DFT results

According to PBE, a (11-20)-oriented hexagonal In2SrAs2 surface (P63/mmc) (thickness t = 8.6 Å) has a surface energy of 0.61 J/m2.
According to MACE-MPA-0 (machine-learned potential), a (110)-oriented L10 GaMn surface (thickness t = 7.6 Å) has a surface energy of 1.29 J/m2.
At the PBE level, a (100)-oriented orthorhombic ZrCs2PAs surface (Immm) (thickness t = 10.4 Å) shows a surface energy of 0.19 J/m2.
According to MACE-MPA-0 (machine-learned potential), a (10-10)-oriented trigonal MnCdTe2 surface (P-3m1) (thickness t = 11.0 Å) (remark: not the ground state) has a surface energy of 0.22 J/m2.
According to PET-OMAD-S (machine-learned potential), a (001)-oriented orthorhombic WCoP surface (Pnma) (thickness t = 10.1 Å) has a surface energy of 2.61 J/m2.
At the PBEsol level, the (100) surface of ScYO3 (C2/m) (17.5 Å film) shows a surface energy of 0.91 J/m2.
According to vdW-DF-C09, the (111) surface of Cu2O (Pn-3m) (7.3 Å film) (remark: doubtful: it includes the strain energy of another functional's geometry) has a surface energy of 1.18 J/m2.
At the r2SCAN+rVV10 level, a (0001)-oriented hexagonal Nb3Te4 surface (P63/m) (thickness t = 3.6 Å) (remark: doubtful: it includes the strain energy of another functional's geometry) shows a surface energy of 0.58 J/m2.
At the PBE level, a (010)-oriented monoclinic ordered In0.2Ga0.4Al0.4As surface (Cm) (thickness t = 8.2 Å) shows a surface energy of 0.57 J/m2.
According to PBE, a (11-20)-oriented trigonal SnZnAs2 surface (P3m1) (thickness t = 6.3 Å) has a surface energy of 0.47 J/m2.
According to PBE+D3(BJ), a (110)-oriented B1 LiCl surface (thickness t = 20.0 Å) (remark: doubtful: it includes the strain energy of another functional's geometry) has a surface energy of 0.52 J/m2.
At the PBEsol level, a (11-20)-oriented hexagonal TiP surface (P63/mmc) (thickness t = 6.9 Å) shows a surface energy of 1.92 J/m2.
At the LAK level, a (11-20)-oriented rhombohedral ordered Mg0.5Cd0.25Zn0.25S surface (R-3m) (thickness t = 9.2 Å) (remark: doubtful: it includes the strain energy of another functional's geometry) shows a surface energy of 0.76 J/m2.
According to PBEsol, a (110)-oriented cubic HgBa surface (Pm-3m) (thickness t = 17.3 Å) has a surface energy of 0.50 J/m2.
According to SevenNet-0 (machine-learned potential), a (0001)-oriented hexagonal Re surface (P63/mmc) (thickness t = 15.7 Å) has a surface energy of 2.18 J/m2.
When TaC (phase not stated) is measured, the mean surface energy is 1.29 J/m² (1373 K). According to PET-OMat-S (machine-learned potential), a (110)-oriented rock salt TaC surface (thickness t = 9.5 Å) has a surface energy of 2.86 J/m2.